First-principles data

the prereaction complex for the ligand exchange NbBr₅(g) + SiH(CH₃)₃(g) → NbHBr₄(g) + SiBr(CH₃)₃(g) (spin multiplicity 1) was studied in r2SCAN-D4//ωB97X-D3(BJ) (remark: not checked against measurements), where its ΔH_298 with respect to the isolated reactants equals -42.6 kJ/mol. the reactant complex of the gas-phase protolysis Mo((CH3)3CN)2(N(CH3)2)2 + CH3CH(CH3)OH → Mo(CH3CH(CH3)O)((CH3)3CN)2(N(CH3)2) + HN(CH3)2 (singlet) was studied in ωB97M-V//ωB97X-D3(BJ) (remark: not checked against measurements), where its ΔH_298 with respect to the isolated reactants equals -33.8 kJ/mol. the reactant complex of the gas-phase abstraction Cu(iPr-amd) + Cl → Cu(CH3CH(CH3)NC(CH2)NCH(CH3)CH3) + HCl (doublet; iPr-amd: N,N'-diisopropylacetamidinate) was studied in PW6B95-D3(BJ)//ωB97X-D3(BJ) (remark: not checked against measurements), where its ΔH_298 with respect to the isolated reactants equals -331.8 kJ/mol. the reactant complex of the gas-phase protolysis WH2Cp2 + CH3CH2OH → WH(CH3CH2O)Cp2 + H2 (singlet) was studied in PW6B95-D3(BJ)//ωB97X-D3(BJ) (remark: not checked against measurements), where its ΔH_298 with respect to the isolated reactants equals -29.2 kJ/mol.